DFT results

Within BEEF-vdW, Sr2Ca (I4/mmm) (remark: doubtful: it includes the strain energy of another functional's geometry) is found to have a heat of formation of 0.01 eV/atom.